r²SCAN run on LaRuAsN (P4/nmm) finished: reflectance (450 nm) = 36 %, reflectance (550 nm) = 35 %, reflectance (633 nm) = 34 %, reflectance (650 nm) = 35 %
r²SCAN+U run on Ba2FeInO6 (P4/mmm) finished: permittivity at 633 nm (ε1) = 4.1, permittivity at 633 nm (ε2) = 3.5
r²SCAN run on FePt2 (P-62m) finished: resistivity times mean free path along worst axis = 19.9 ×10⁻¹⁶ Ω m², spin polarisation of current = 26 %
r²SCAN run on MgZr9In2 (P4/mmm) finished: volume = 22.3 Å³ per atom
r²SCAN run on Nb6PtSb (Pm-3) finished: site moments (Nb) = 0.14 μB, site moments (Pt) = 0.16 μB
r²SCAN+U run on ScU3O10 (P-1) finished: elastic constant (C11) = 162 GPa, elastic constant (C12) = 107 GPa, elastic constant (C13) = 87.7 GPa, elastic constant (C22) = 215 GPa, elastic constant (C23) = 105 GPa, elastic constant (C33) = 207 GPa
r²SCAN run on La2Fe2Al (Cmmm) finished: plasma frequency = 2.32 eV, rms Fermi velocity = 2.72 ×10⁵ m/s, resistivity times mean free path = 28.0 ×10⁻¹⁶ Ω m², lowest plasma frequency = 1.50 eV, highest plasma frequency = 3.29 eV, resistivity times mean free path along best axis = 15.3 ×10⁻¹⁶ Ω m²
r²SCAN+U+rVV10 shifted to the HSE06 gap run on HgMnCl4 (R-3m) finished: refractive index at 589 nm (across c) = 1.99, refractive index at 589 nm (along c) = 1.95
HSE06 run on Ca8Sb5As (I-4) finished: calculated band gap = 0.00 eV
r²SCAN+rVV10 run on Hg2SnF6 (P-1) finished: field gradient Vzz (Sn) = 10.9 ×10²¹ V/m², field gradient's asymmetry (Sn) = 0.41
r²SCAN run on HfNi6Al (P4/mmm) finished: colour CIELAB (L*) = 83, colour CIELAB (a*) = 1, colour CIELAB (b*) = 6, colour CIELAB (C*) = 6
r²SCAN+U run on BaCuPdF6 (C2) finished: magnetic moment = 0.11 μB per atom
r²SCAN+rVV10 run on Y3RhTe (P2_1/m) finished: electrons per atom (filled shells, Y 4d) = 2.0, band centre from the Fermi level (filled shells, Y 4d) = -2.01 eV, electrons per atom (filled shells, Rh 4d) = 8.4, band centre from the Fermi level (filled shells, Rh 4d) = -2.60 eV, electrons per atom (filled shells, Te 5s) = 1.7, band centre from the Fermi level (filled shells, Te 5s) = -12.12 eV
r²SCAN run on Ca2Pt2Zn3 (C2/m) finished: mean Bader basin volume (Ca) = 14.1 Å³, mean Bader basin volume (Pt) = 27.5 Å³, mean Bader basin volume (Zn) = 17.9 Å³
r²SCAN+rVV10 run on DyHCl2 (P6_3/mmc) (remark: 4f levels left out) finished: energy above hull = 0.0 meV/atom, density = 5.04 g/cm³
r²SCAN run on Sc6CoAl2 (P-62m) finished: states at the Fermi level = 0.55 per eV per atom
r²SCAN+U shifted to the HSE06 gap run on Sr4Ti3MoO12 (C2/m) finished: refractive index at 589 nm (at 44° from b) = 3.18, refractive index at 589 nm (at 6° from a) = 3.88, refractive index at 589 nm (at 46° from b) = 4.13
r²SCAN run on Y2Pt4ZnAl3 (P-4m2) finished: electrons per atom (filled shells, Y 4d) = 2.0, band centre from the Fermi level (filled shells, Y 4d) = -2.79 eV, electrons per atom (filled shells, Pt 5d) = 9.1, band centre from the Fermi level (filled shells, Pt 5d) = -3.99 eV, electrons per atom (filled shells, Zn 3d) = 9.9, band centre from the Fermi level (filled shells, Zn 3d) = -7.45 eV
r²SCAN+U+rVV10 run on Na2AgMnBr6 (P1) finished: electrons per atom (filled shells, Ag 4d) = 9.7, band centre from the Fermi level (filled shells, Ag 4d) = -3.09 eV, electrons per atom (filled shells, Mn 3d) = 5.2, band centre from the Fermi level (filled shells, Mn 3d) = -3.81 eV, electrons per atom (filled shells, Br 4p) = 5.6, band centre from the Fermi level (filled shells, Br 4p) = -2.11 eV
r²SCAN run on KRuF6 (R-3m) finished: largest spin moment within a sphere = 1.62 μB
r²SCAN run on Y2GaSe (Cmcm) finished: nearest neighbours (Ga–Ga) = 2.67 Å, nearest neighbours (Y–Se) = 2.83 Å
r²SCAN+rVV10 run on (H3O)AsF6 (P-1) finished: mean Bader basin volume (H) = 1.3 Å³, mean Bader basin volume (As) = 5.0 Å³, mean Bader basin volume (O) = 15.3 Å³, mean Bader basin volume (F) = 13.7 Å³
r²SCAN+rVV10 run on Y2MgBi (P4/mmm) finished: magnetic moment = 0.00 μB per atom
r²SCAN run on Ti3TaAl2 (P-3m1) finished: electrons per atom (filled shells, Ti 3d) = 2.9, band centre from the Fermi level (filled shells, Ti 3d) = -1.30 eV, electrons per atom (filled shells, Ta 5d) = 4.1, band centre from the Fermi level (filled shells, Ta 5d) = -1.55 eV, electrons per atom (filled shells, Al 3p) = 2.5, band centre from the Fermi level (filled shells, Al 3p) = -2.30 eV